DFT results

Within SOGGA, KNaHgF6 [P312] is found to have a calculated E_gap of 0.00 eV.
Within HSE06, half-Heusler titanium cobalt antimonide [F-43m] (-3% uniaxial strain along [110], other dimensions held) is found to have a calculated E_gap of 1.32 eV.
W8NbMo [P-1] (-3% biaxial strain in the (001) plane) was studied in AM05, where its calculated E_gap equals 0.00 eV.
Within HISS, ScAg2Si2 [I4/mmm] is found to have a calculated E_gap of 0.00 eV.
Hg2Zn4TeSSe4 [C2] (+2.4% shear strain between [100] and [010]) was studied in r²SCAN+SOC, where its calculated E_gap equals 0.66 eV.
Within HISS, titanium nitride (TiN) (+2.4% biaxial strain in the (111) plane) is found to have a calculated E_gap of 0.00 eV. In experiments on unstrained TiN (rock-salt (B1), Fm-3m), the band gap is 0 eV (a metal, no gap).
lithium orthoniobate (Li3NbO4) [I4/mmm] (at 3 GPa) was studied in r2SCAN, where its calculated E_gap equals 1.60 eV.
Within mBEEF, rock-salt cadmium oxide (-1.5% biaxial strain in the (110) plane) (remark: doubtful: the gap is so narrow that the bands may be crossed or inverted) is found to have a calculated E_gap of 0.07 eV. Experiment gives unstrained CdO (Fm-3m) an optical gap of 2.1 eV (mostly optical data, may exceed electronic gap).